DFT results

the reaction Rh(cod)(Cp)* + O* → Rh(cod)* + cyclo[CH(O)CHCHCHCH]* on Rh(111) precovered with 7.6 O per nm² (1.57 nm² cell, cod: 1,5-cyclooctadiene) was studied in RPBE//rev-vdW-DF2 (remark: the layer rearranges into a higher form than its reference, and a lower one may exist; the barrier may be too high, as the path starts above the reactants' lowest state; the search may have missed a lower arrangement of the layer; the barrier may be too low, as DFT didn't follow the whole path; the path may rise further; only an estimate, as no saddle converged), where its E_a relative to separately adsorbed reactants equals 3.15 eV.
Within rev-vdW-DF2, the conversion of adsorbed MoHOCl3 and adsorbed hydrogen into adsorbed MoOCl3 and adsorbed H2 on Mo(110) (remark: this method missed its lab check; only an estimate, as no saddle converged) is found to have an E_a relative to separately adsorbed reactants of 0.97 eV.
Within r²SCAN+rVV10//rev-vdW-DF2, the conversion of adsorbed CHCHCCHO and adsorbed oxygen into adsorbed CHCHCCO and adsorbed OH on Ru(10-15) (remark: the same calculation in rev-vdW-DF2 missed its lab check) is found to have an E_a relative to separately adsorbed reactants of 1.96 eV.
Within rev-vdW-DF2, the reaction CH3CH(CH3)NC(CH3)NC(CH2)CH2* + O* → CH3CH(CH2)NC(CH3)NC(CH2)CH2* + OH* on Cu(111) (remark: this method missed its lab check) is found to have an E_a relative to separately adsorbed reactants of 1.18 eV.